DFT results

amorphous C0.9H0.1 (2.588 g/cm3) by r2SCAN+rVV10 (remark: a learned potential made the glass) → harmonic cV at 500 K 1.30 J g⁻¹ K⁻¹, harmonic cV at 600 K 1.49 J g⁻¹ K⁻¹
amorphous Ga2O3-In2O3-SnO2 (28.2 mol% Ga2O3 and 24.4 mol% In2O3, balance SnO2) by r2SCAN+rVV10 (remark: a learned potential made the glass) → harmonic cV at 100 K 0.172 J g⁻¹ K⁻¹, harmonic cV at 150 K 0.254 J g⁻¹ K⁻¹, harmonic cV at 200 K 0.317 J g⁻¹ K⁻¹, harmonic cV at 250 K 0.365 J g⁻¹ K⁻¹, harmonic cV at 300 K 0.400 J g⁻¹ K⁻¹, harmonic cV at 400 K 0.445 J g⁻¹ K⁻¹
amorphous Si–Ca–B–O–N (26.9 at.% Si, 9.2 at.% Ca, 2.3 at.% B, 51.7 at.% O and 9.9 at.% N) by r2SCAN+rVV10 (remark: a learned potential made the glass) → harmonic cV at 500 K 0.942 J g⁻¹ K⁻¹, harmonic cV at 600 K 1.00 J g⁻¹ K⁻¹
amorphous Sb51Te36Si13 by r2SCAN+rVV10 (remark: a learned potential made the glass) → harmonic cV at 100 K 0.171 J g⁻¹ K⁻¹, harmonic cV at 150 K 0.193 J g⁻¹ K⁻¹, harmonic cV at 200 K 0.204 J g⁻¹ K⁻¹, harmonic cV at 250 K 0.210 J g⁻¹ K⁻¹, harmonic cV at 300 K 0.214 J g⁻¹ K⁻¹, harmonic cV at 400 K 0.218 J g⁻¹ K⁻¹
amorphous Sn74Si26 oxide by r2SCAN+rVV10 (remark: a learned potential made the glass) → harmonic cV at 100 K 0.170 J g⁻¹ K⁻¹, harmonic cV at 150 K 0.255 J g⁻¹ K⁻¹, harmonic cV at 200 K 0.323 J g⁻¹ K⁻¹, harmonic cV at 250 K 0.377 J g⁻¹ K⁻¹, harmonic cV at 300 K 0.418 J g⁻¹ K⁻¹, harmonic cV at 400 K 0.473 J g⁻¹ K⁻¹
amorphous Ge30P10S40Se20 by r2SCAN+rVV10 (remark: a learned potential made the glass) → harmonic cV at 500 K 0.447 J g⁻¹ K⁻¹, harmonic cV at 600 K 0.453 J g⁻¹ K⁻¹
amorphous HfO2-Al2O3-ZrO2 (molar ratio 62.2:22:15.9) by r2SCAN+rVV10 (remark: a learned potential made the glass) → harmonic cV at 100 K 0.133 J g⁻¹ K⁻¹, harmonic cV at 150 K 0.209 J g⁻¹ K⁻¹, harmonic cV at 200 K 0.272 J g⁻¹ K⁻¹, harmonic cV at 250 K 0.321 J g⁻¹ K⁻¹, harmonic cV at 300 K 0.357 J g⁻¹ K⁻¹, harmonic cV at 400 K 0.406 J g⁻¹ K⁻¹
amorphous Te69Sb31 by r2SCAN+rVV10 (remark: a learned potential made the glass) → harmonic cV at 500 K 0.197 J g⁻¹ K⁻¹, harmonic cV at 600 K 0.197 J g⁻¹ K⁻¹